First-principles data

compound	space group	system	theory	remark	E_rel (reference: C2 ordering, 100% unlike pairs) [meV/atom]
SeS (selenium monosulfide)	No. 5	C2 chemical order, 33% hetero-pairs	PBE+D3(BJ)	doubtful	-10.36
TeSe	No. 1	P1 chemical order, 33% hetero-pairs	PBE	doubtful: it includes the strain energy of another functional's geometry	25.77
LaScHf2O7	Immm	C2 order with 67% unlike pairs	r2SCAN	doubtful: it includes the strain energy of another functional's geometry	-65.81
ScYSi2O7	No. 15	C2 chemical order, 33% hetero-pairs	PBE	-	17.03